Calculated properties

monoclinic Al2Nb5TiZr4 (space group Pm, no. 6) was studied in r2SCAN meta-GGA, where its magnetic moment per atom equals 0.00 μB per atom.